DFT results

compound	space group	system	functional	computed smallest direct gap [eV]
C7H3F2N	P21/m	at 3 GPa	GW (G0W0 from PBEsol)	5.555